Computed values

Ag2Li3Cl4Br [R3m] | GGA-PBE | calculated density: 3.139 g/cm³ | average nearest-neighbor distance: 2.446 Å | length of lattice vector a: 4.057 Å | c-axis length: 51.01 Å | ⟨d⟩ from the Li site to its 4 NNs: 2.431 Å
orthorhombic ZrTiO₄ (zirconium titanate) [Cmmm], [100] axis strained uniaxially by +2% | LAK | ΔE vs. the undeformed cell: 4.719 meV atom⁻¹ | uniaxial tensile stress (negative in compression): 7.105 GPa
monoclinic WTiV₂O₈ [P2/m] | GGA-PBE | ΔHf: -2.43 eV/atom
TiCo2NiSi2 [Pmc21] | PET-OMat-S (machine-learned potential) | volume per atom: 11.9 Å3/atom
rhombohedral Fe₄GeSi₃ [R3], +3% biaxial strain parallel to (0001) | GGA-PBEsol | volume per atom: 11.5 Å3/atom
trigonal Ga₂Al₄NP₅ [P3m1] | HSE | calculated energy band gap: 0.64 eV
ferroelectric lithium tantalate [R3c], (0001) plane strained biaxially by +2.25%, remaining dimensions unchanged | GGA-PBEsol | calculated minimum direct energy gap: 3.591 eV; vs measured: unstrained LiTaO3 (R3c): smallest direct gap 4.9 eV (298 K)
trigonal Sr₃SiS [P3m1], pressure: 4 GPa | GGA-PBEsol | volume per atom: 28.2 Å3/atom